Q: What does r2SCAN give for Ta₄ZnGaC₂(112̄0) surface in P6̄m2 (7.7-Å-thick slab)?
A: The specific surface energy is 2.7 J/m^2.

Task: estimate the HSE06 result for Au₄In₂Sb(112̄0) surface in R3̄m (7.2-Å-thick slab) (remark: doubtful: it includes the strain energy of another functional's geometry).
Answer: specific surface energy 0.5 J/m^2

Q: What does MACE-MPA-0 (machine-learned potential) give for a (112̄0)-oriented surface of Ru (elemental ruthenium) in R3̄m (4.0-Å-thick slab)?
A: The specific surface energy is 3.0 J/m^2.

Task: estimate the LDA result for TiWO₃(001) surface in C2/m (13.3-Å-thick slab) (remark: doubtful: it includes the strain energy of another functional's geometry).
Answer: specific surface energy 1.3 J/m^2

Task: estimate the PBEsol result for IrZn₂Ge(0001) surface in P6₃/mmc (4.1-Å-thick slab).
Answer: specific surface energy 1.4 J/m^2

Task: estimate the HSE06 result for BaSrMgIn(110) surface in F4̄3m (8.8-Å-thick slab) (remark: doubtful: it includes the strain energy of another functional's geometry).
Answer: specific surface energy 0.5 J/m^2

Q: What does PBEsol give for BaSrAg₂Zn₂(112̄0) surface in P3̄m1 (4.6-Å-thick slab)?
A: The specific surface energy is 0.7 J/m^2.

Task: estimate the HSE06 result for IrGe₂(110) surface in Fm3̄m (16.7-Å-thick slab) (remark: doubtful: it includes the strain energy of another functional's geometry).
Answer: specific surface energy 1.1 J/m^2

Task: estimate the HSE06 result for BaTeS₃(001) surface in Pnma (16.5-Å-thick slab).
Answer: specific surface energy 0.2 J/m^2

Task: estimate the PBEsol result for Eu₂O₂S(112̄0) surface in P3̄m1 (3.8-Å-thick slab).
Answer: specific surface energy 1.0 J/m^2

Q: What does r2SCAN give for Ba₂SnTe₃(001) surface in C2/c (4.5-Å-thick slab)?
A: The specific surface energy is 0.4 J/m^2.

Q: What does r2SCAN give for LaRhAsF(101) surface in P4/nmm (3.6-Å-thick slab)?
A: The specific surface energy is 0.9 J/m^2.

Q: What does PBEsol give for Hf₂FeCu(110) surface in Fm3̄m (8.9-Å-thick slab)?
A: The specific surface energy is 1.9 J/m^2.

Q: What does rev-vdW-DF2 give for Ba₂IrPdIn₄(010) surface in Amm2 (9.0-Å-thick slab) (remark: doubtful: it includes the strain energy of another functional's geometry)?
A: The specific surface energy is 0.9 J/m^2.

Q: What does WC give for Cu₂SiSeTe₂(100) surface in Cmc2₁ (12.2-Å-thick slab) (remark: doubtful: it includes the strain energy of another functional's geometry)?
A: The specific surface energy is 0.3 J/m^2.

Task: estimate the optB86b-vdW result for Pd₂AsTe(112̄0) surface in P6̄m2 (9.9-Å-thick slab) (remark: doubtful: it includes the strain energy of another functional's geometry).
Answer: specific surface energy 0.8 J/m^2